Calculated properties

Crystal & Space group & System & Method & Remark & Result \\
\hline
gallium nitride & - & Ge on the N site, charge 0, spin 1/2, about C1 symmetry, nucleus: Ga with 3 N at 1.95 Å and 1 Ge at 2.24 Å, 2.24 Å from the atom with the most spin & PBEsol on HSE06 geometries & - & quadrupole coupling eQVzz/h of ⁶⁹Ga -11.2 MHz; net spin on the atom (in its Voronoi cell) 0.004 electrons \\
IGZO & P2/m, No. 10 & Ga interstitial, Ga and Zn ordered in rows, charge +2, spin 1/2, about Cs symmetry, nucleus: Ga with 4 O at 1.86 to 1.93 Å and 1 In at 2.47 Å, part of the defect, 2.47 Å from the atom with the most spin & DFT-HSE06 & this charge is never the stable one & quadrupole coupling eQVzz/h of ⁶⁹Ga -19.1 MHz; field-gradient asymmetry η 0.10; net spin on the atom (in its Voronoi cell) 0.159 electrons; net s spin on the atom (in its PAW sphere) 0.052 electrons; net p spin on the atom (in its PAW sphere) 0.046 electrons; net d spin on the atom (in its PAW sphere) 0.019 electrons \\
β-Ga2O3 & C2/m & vacancy of Ga, charge -1, spin 1, on the Ga site with 4 O at a mean 1.84 Å, about C2h symmetry, nucleus: Ga with 4 O at 1.82 to 1.86 Å, 4.28 Å from the atom with the most spin, mean of 2 alike & PBEsol on HSE06 geometries & - & quadrupole coupling eQVzz/h of ⁶⁹Ga 15.0 MHz; net spin on the atom (in its Voronoi cell) 0.000 electrons \\